Calculated properties

- rhombohedral C3Hf2NZr2 (R-3m, #166): GGA-PBE (remark: doubtful: it includes the strain energy of another functional's geometry) formation energy -1.17 eV/atom
- orthorhombic O6PbSrZr2 (Pmm2, #25): WC (remark: doubtful: it includes the strain energy of another functional's geometry) formation energy -2.94 eV/atom
- monoclinic Hg5PbS3Se3 (Cm, #8): r²SCAN formation energy -0.24 eV/atom
- Na5InSe2S2 (P21): PET-OMat-S (machine-learned potential) formation energy -1.02 eV/atom
- trigonal Al4SSeTe2 (P3m1, #156): PBE+D3(BJ) formation energy -0.48 eV/atom
- hexagonal HgPbSeTe (P63mc, #186): LDA (remark: doubtful: it includes the strain energy of another functional's geometry) formation energy -0.08 eV/atom
- monoclinic GeHfSiTi (Pm, #6): LDA formation energy -0.77 eV/atom
- HfZr3N4 (P4/mmm): GGA-PBEsol formation energy -1.95 eV/atom
- rhombohedral Cu2HN (R3m, #160): PBE+D3(BJ) formation energy 0.59 eV/atom
- beta-AgBiSe2: PET-MAD-S 1.6 (machine-learned potential) formation energy -0.32 eV/atom; vs experimental value: AgBiSe2 (P-3m1): formation enthalpy = -94.1 kJ/mol (298 K, EMF)
- monoclinic Co4NiSi4V3 (Pm, #6): PET-OMat-S (machine-learned potential) formation energy -0.52 eV/atom
- TiMoS2Se2 (P3m1): r²SCAN+rVV10 (remark: doubtful: it includes the strain energy of another functional's geometry) formation energy -1.07 eV/atom
- ferroelectric orthorhombic HfO2: LDA (remark: doubtful: it includes the strain energy of another functional's geometry) formation energy -3.87 eV/atom; vs experimental value: HfO2 (phase not stated): formation enthalpy = -273.6 kcal/mol (298.15 K, combustion calorimetry)
- trigonal As2B3N2Sb (P3m1, #156): PET-OMAD-S (machine-learned potential) formation energy 0.21 eV/atom
- cubic O3TaZn (Pm-3m, #221): GGA-PBEsol formation energy -1.91 eV/atom
- trigonal CrN4V2W (P-3m1, #164): SevenNet-0 (machine-learned potential) formation energy -0.72 eV/atom
- monoclinic Ge3N8Si2Zr (Pm, #6): GGA-PBE (remark: doubtful) formation energy -0.52 eV/atom
- SbGaN2 (P3m1): GGA-PBE formation energy 0.30 eV/atom
- rhombohedral Al2BiLaO6 (R32, #155): revPBE (remark: doubtful: it includes the strain energy of another functional's geometry) formation energy -2.45 eV/atom
- monoclinic CN3Ti4 (C2/m, #12): r²SCAN (remark: doubtful: it includes the strain energy of another functional's geometry) formation energy -1.75 eV/atom
- cubic AsGa4P3 (P-43m, #215): GGA-PBE formation energy -0.40 eV/atom
- orthorhombic CGe4Pb3Sn2 (Imm2, #44): PET-OMAD-S (machine-learned potential) formation energy 0.47 eV/atom
- orthorhombic HgPbSSe (Pmm2, #25): GGA-PBE formation energy -0.25 eV/atom
- orthorhombic GePt4Si3 (Pmc21, #26): rSCAN (remark: doubtful: it includes the strain energy of another functional's geometry) formation energy -0.61 eV/atom
- monoclinic GeNiPtSi (Pm, #6): LDA (remark: doubtful: it includes the strain energy of another functional's geometry) formation energy -0.38 eV/atom
- rhombohedral Cd5SSe7Zn3 (R3m, #160): PET-OMat-S (machine-learned potential) formation energy -0.64 eV/atom
- orthorhombic AgH2KO2 (Pma2, #28): SevenNet-0 (machine-learned potential) formation energy -0.93 eV/atom
- orthorhombic AlO4Ta (Cmmm, #65): GGA-PBE (remark: doubtful: it includes the strain energy of another functional's geometry) formation energy -2.83 eV/atom
- tetragonal O8Si3Sn (P-4, #81): optB86b-vdW (remark: doubtful: it includes the strain energy of another functional's geometry) formation energy -2.52 eV/atom
- monoclinic Ca3O4Sr (C2/m, #12): GGA-PBE formation energy -2.86 eV/atom
- monoclinic SSe5Sn6 (P2/m, #10): GGA-PBEsol (remark: doubtful: it includes the strain energy of another functional's geometry) formation energy -0.43 eV/atom
- monoclinic GeN2Zn (P21/c, #14): GGA-PBEsol formation energy -0.41 eV/atom